Q: What does rev-vdW-DF2 give for AlCl4 on Al-terminated Al3Ti(110) (remark: some starts fell apart, so it may be short-lived)?
A: The shortest adsorbate-to-substrate Al–Ti bond distance is 2.76 Å, the shortest Al(adsorbate)–Al(surface) bond length is 2.92 Å, the shortest adsorbate-to-substrate Cl–Al bond distance is 2.35 Å and the longest Al–Cl bond in the adsorbed species is 2.45 Å.